* aqueous [Cr(HO2)2(H2O)4]⁺, octahedral, quartet, ligand bound by 2 O, protonated at O ×2; ligand, in any protonation state: peroxide: B3LYP-D4/C-PCM with 12 explicit outer waters mean bond length from Cr to the ligand's O 1.940 Å, mean bond length from Cr to water 2.038 Å, number of hydrogen bonds donated to the outer waters 8, number of hydrogen bonds accepted from the outer waters 5
* [Cr(H3SiO4)(H2O)5]2+ cation in aqueous media, octahedral, quartet, ligand bound by 1 O, protonated at O ×3; ligand, in any protonation state: silicate: B3LYP-D4/C-PCM with 12 explicit outer waters mean bond length from Cr to the ligand's O 1.923 Å, mean bond length from Cr to water 2.018 Å, number of hydrogen bonds donated to the outer waters 10, number of hydrogen bonds accepted from the outer waters 3